{"compound": "Rb3NaAg2As2", "space_group": "Pm", "method": "hybrid DFT (HSE06)", "calculated direct band gap [eV]": 1.67, "calculated band gap with SOC [eV]": 1.45}
{"compound": "RhAs2", "space_group": "P21/c", "expt.": "optical gap = 1.15 eV (300 K, direct), optical gap = 1.15 eV (powder, 298 K, diffuse reflectance)", "method": "hybrid DFT (HSE06)", "calculated direct band gap [eV]": 0.76, "calculated band gap with SOC [eV]": 0.69}